Calculated properties

Compound & System & Functional & Remark & Result \\
\hline
ZrO2, tetragonal, S.G. P42/nmc, 3.12% of cation sites occupied by C & stress-free, one quasi-random Zr31CO64 cell & DFT-LDA & the same calculation in r2SCAN+rVV10 missed its lab check & energy relative to the polar o-phase (Pca2_1) 8.5 meV per formula unit \\
a-Si2N2O (NH2: 1.7 nm⁻², OH: 3.4 nm⁻², NH: 3.4 nm⁻²) & reaction Mo(CO)6 → Mo(CO)5* + CO, 1.18 nm² cell, gas at 10 Pa & transition-state theory on r2SCAN+rVV10 & this method missed its lab check on sticking probabilities; its edge-sharing tetrahedra may be unusually reactive; one patch of a glass that a learned potential made; the slab has a lower form & Arrhenius activation energy of the surface reaction starting from the adsorbed state at 250 °C 1.18 eV; base-10 logarithm of the Arrhenius A factor for reaction from the adsorbed precursor state in s⁻¹ at 250 °C 13.1; log10 of the first-order rate constant for reaction of the adsorbed species, in s⁻¹, at 250 °C 1.7; log10 of the backward rate constant (s⁻¹) at 250 °C 8.4; log10 of the reaction probability per surface collision at 250 °C -10.2 \\
Cl⁺ fragment ion production via e⁻ + BCl(NH2)2 → B(NH2)2 + Cl⁺ + 2e⁻ in the gas phase & - & B2GP-PLYP-D3(BJ)//ωB97X-D3(BJ) & not checked against measurements & 0 K thermochemical threshold energy 18.12 eV \\
low-density non-crystalline InGaZnO4 (mass density 5.53 g/cm³) & O atom (bonded to 2 Ga and 1 Zn; 2.82 Å from the defect) at an O vacancy holding one H (charge -1; as H on metal; the missing O was bonded to 1 In, 1 Ga and 1 Zn; nearest metals Ga at 1.8 Å, Zn at 1.9 Å, In at 2.6 Å, Ga at 2.8 Å and Ga at 3.4 Å) & r2SCAN meta-GGA & not checked against measurements; a learned potential made the glass; metals trap two of the electrons, and in HSE06 such forms are almost never as stable as charge +1; without the cell's charged background, about 0.2 eV higher per unit of positive charge; with the core hole its sign may differ & O 1s binding energy shift in the initial-state approximation, relative to the O mean in the pristine film 0.67 eV; O 1s BE shift (initial state only, same atom, defective minus pristine) 0.29 eV \\
Ge dangling bond bonded to two Si atoms and one Ge atom near the interface between SiO2 and fully relaxed Si0.5Ge0.5(001) & 1.4 Å into the Si0.5Ge0.5 from interface 1 & TASK & one site in one model; shallow levels aren't counted & thermodynamically stable charge state for EF at the Si0.5Ge0.5 valence band maximum 0.00 e; most stable defect charge when the Fermi energy is at the bottom of the Si0.5Ge0.5 conduction band -1 e \\
atomic S adsorbed on bare monoclinic ZrO2(-111) & coverage 0.75 per nm² & r2SCAN+rVV10 & - & shortest S(adsorbate)-Zr(surface) bond length 2.63 Å; shortest S(adsorbate)-O(surface) bond length 1.72 Å \\
gas-phase proton-transfer reaction Al(C2H5)3 + HI → Al(C2H5)2I + C2H6 & - & PW6B95-D3(BJ)//ωB97X-D3(BJ) & the same calculation in ωB97M-V missed its lab check on activation energies & enthalpy of the singlet transition state relative to the separated reactants at 298 K -12.7 kJ mol⁻¹ \\
reaction 4 AlH3(N(CH3)3)(g) + RuOF4(g) → Ru(s) + 4 AlF(g) + 4 N(CH3)3(g) + 5 H2(g) + H2O(g) & - & r2SCAN+rVV10//rev-vdW-DF2 & this method missed its lab check, putting depositions too far uphill & reaction energy (electronic) -2.93 eV; reaction Gibbs energy at 200 °C with all gaseous species at partial pressures of 1 bar -8.93 eV; reaction Gibbs energy at 300 °C with all gaseous species at partial pressures of 1 bar -10.12 eV; reaction Gibbs energy at 400 °C with all gaseous species at partial pressures of 1 bar -11.32 eV \\